r2SCAN run on Rb2MgWO2(AsO4)2 (No. 1) finished: crystal density = 4.57 g/cm³, signed distance to the hull of all other phases (positive above) = -10 meV/atom, cohesive energy per atom = 4.89 eV atom⁻¹
r2SCAN run on Th2CN (P4/mmm), no spin finished: crystal density = 11.06 g/cm³, cohesive energy per atom = 7.17 eV atom⁻¹, density of states at the Fermi level = 0.413 per eV per atom
r2SCAN+rVV10 run on GdInBr6 (C2) finished: crystal density = 4.74 g/cm³, signed distance to the hull of all other phases (positive above) = 28 meV/atom, cohesive energy per atom = 3.51 eV atom⁻¹
r2SCAN+rVV10 run on Y2SnSb (No. 63) finished: crystal density = 6.10 g/cm³, signed distance to the hull of all other phases (positive above) = 14 meV/atom, cohesive energy per atom = 4.87 eV atom⁻¹, density of states at the Fermi level = 0.35 per eV per atom
r2SCAN run on Y2MnSi2 (C2/m) finished: crystal density = 4.75 g/cm³, signed distance to the hull of all other phases (positive above) = -9 meV/atom, cohesive energy per atom = 4.95 eV atom⁻¹, density of states at the Fermi level = 0.14 per eV per atom
r2SCAN+rVV10 run on CaAgSeF (No. 129) finished: crystal density = 5.66 g/cm³, signed distance to the hull of all other phases (positive above) = 17 meV/atom, cohesive energy per atom = 4.47 eV atom⁻¹
r2SCAN run on Ga2Ti5N3 (No. 166) finished: crystal density = 5.72 g/cm³, signed distance to the hull of all other phases (positive above) = 13 meV/atom, cohesive energy per atom = 5.79 eV atom⁻¹, density of states at the Fermi level = 0.56 per eV per atom
r2SCAN run on thorium disilicide (ThSi2) (No. 141) finished: crystal density = 7.78 g/cm³, signed distance to the hull of all other phases (positive above) = 14 meV/atom, cohesive energy per atom = 5.70 eV atom⁻¹, density of states at the Fermi level = 0.68 per eV per atom [measured: density = 7.96 g/cm³ (α)]